We ran PBEsol on Ti2Ni2Si (titanium nickel silicide) in Immm and found that its V/N is 13.2 Å³/atom. When TiTaZn2 intermetallic in P4/mmm is calculated with PBEsol, the V/N is 15.1 Å³/atom. We ran GW (G0W0@r²SCAN) on Na2TlPO4 in Imm2 and found that its computed band gap is 5.48 eV. Experimentally, unstrained Cu3SbS4 (famatinite, I-42m) has a band gap of 0.74 eV (298 K). We ran HSE06 on famatinite Cu3SbS4 in I-42m (+2.4% biaxial (100) strain at constant perpendicular cell length) (remark: doubtful) and found that its computed smallest valence-to-conduction band gap at the same k-point is 0.741 eV. We ran HISS on K2TlGaSe6 (potassium thallium gallium selenide) in Cm and found that its V/N is 30.2 Å³/atom. When K2InBiBr6 in R3 is calculated with PBEsol, the effective mass of electrons is 0.45 mₑ. When Ag3Au3TaNbS8 in C222 is calculated with BLYP, the V/N is 30.8 Å³/atom. When In3AuBi4 intermetallic in I-42m is calculated with r²SCAN+SOC, the average DOS within approximately ±0.2 eV of the Fermi level is 0.410 states/eV per atom. When Nb2B in R-3m is calculated with PBEsol, the average DOS within approximately ±0.2 eV of the Fermi level is 1.028 states/eV per atom. When Ta2NbCN2 in Pm is calculated with r²SCAN, the cell length a is 5.204 Å, the lattice constant b is 2.926 Å, the lattice parameter c is 5.280 Å, the crystal density is 11.73 g/cm3, the mean NN distance is 2.089 Å and the cell angle beta (conventional cell) is 119.4 deg. When CsRbInGaO4 in I-4 (under 9 GPa) is calculated with r²SCAN, the V/N is 16.4 Å³/atom. When ReRh2 intermetallic in Cmcm (under 7.5 GPa) is calculated with PBEsol, the V/N is 13.4 Å³/atom.